HfVO4 [Pmmm] was studied in PBEsol, where its volume equals 11.2 Å3/atom.
Within r2SCAN+SOC, C_{N} (site 5 of 7) in Ti3Hf4N7 [R3m] (C doping level: 4.76%) is found to have a near-Fermi-level density of states (DOS, window half-width ≈ 0.4 eV) of 0.339 states/eV per atom.
A neutral Te vacancy in Hg2TeBr3 [P21/c] (24-atom cell, from the pure elements) was studied in PET-OMat-S+D3(BJ) (machine-learned potential), where its formation enthalpy equals 1.23 eV.
Within PET-MAD-S 1.6 (machine-learned potential), Sn substituting for Pt in A15 V3Pt [Pm-3n] (1 in 8) is found to have a substitution energy of 1.52 eV.
H_{i}[0] in BeRbCl3 [C2/m] (30 atoms/cell) was studied in HSE06, where its computed largest energy gap near the Fermi level equals 4.427 eV, its computed energy gap between occupied and unoccupied states equals 4.427 eV and its net magnetic moment of the simulation cell (spin only) equals 1 μB.
Within r²SCAN, the (110) facet of PdRu3Zr2Si3 [Amm2] (thickness t = 7.1 Å) is found to have a mean nearest-neighbour distance of 2.436 Å, a film thickness t from the outermost nuclear positions of 6.060 Å and a separation of the closest pair of atoms of 2.320 Å.
Within HSE06, the (11-20) facet of Au2Pd [R-3m] (thickness t = 4.3 Å) (remark: doubtful) is found to have a near-Fermi-level density of states (DOS, window half-width ≈ 0.2 eV) of 0.424 states/eV per atom.
Within AM05, the (11-20) facet of CuPt3 [R-3m] (thickness t = 8.2 Å) is found to have a near-Fermi-level density of states (DOS, window half-width ≈ 0.2 eV) of 1.577 states/eV per atom.
Within r²SCAN, V_{Nb}[0] in Nb3TaC4 [Pm-3m] (32 atoms/cell) is found to have a near-Fermi-level density of states (DOS, window half-width ≈ 0.4 eV) of 0.329 states/eV per atom.
Within r²SCAN, BaPbHfZrO6 [Cm] is found to have a formation enthalpy of -3.25 eV atom⁻¹.
The (10-10) surface of Y3As2Bi [P-3m1] (3.6 Å film) was studied in HSE06, where its computed electronic band gap equals 0.00 eV.
SnSiGe2 [Pm] was studied in r²SCAN, where its cell length a equals 6.767 Å, its lattice constant b equals 4.109 Å and its c-axis lattice parameter equals 7.146 Å.
Within r2SCAN+rVV10, the (110) facet of AuPtCaSr [F-43m] (thickness t = 10.2 Å) (remark: doubtful: it includes the strain energy of another functional's geometry) is found to have a specific surface energy of 0.79 J m-2.
Sc2RhZn [P4/mmm] was studied in rMS-RPBEl (remark: doubtful: it includes the strain energy of another functional's geometry), where its formation enthalpy equals -0.69 eV atom⁻¹.
The (100) facet of FeHfP [Pnma] (thickness t = 6.2 Å) was studied in r²SCAN, where its specific surface energy equals 2.50 J m-2.
The (100) facet of PtZr2Si2 [P4/mbm] (thickness t = 9.5 Å) was studied in r2SCAN+SOC, where its work function equals 3.55 eV.